## a-TiO2 (4.1 OH/nm²), reaction O-H* + MoO2Cl2 → O-MoO2Cl* + HCl at a full inhibitor layer of aniline (bound by aniline + OH* → C6H6N* + H2O; 2.7 per nm²), 1.46 nm² cell
HSE06-D3(BJ)//r2SCAN+rVV10 results
remark: not checked against measurements; one patch of a glass that a learned potential made
transition-state energy relative to the separated reactants: -1.26 eV
barrier height measured from the adsorbed state: 0.32 eV
transition-state energy difference between the inhibited and uninhibited surfaces (inhibited − uninhibited, each at its best site): -0.19 eV
ΔE_r for forming the adsorbed products from the non-interacting reactants: -1.40 eV
overall reaction energy, separated reactants to separated products: -0.86 eV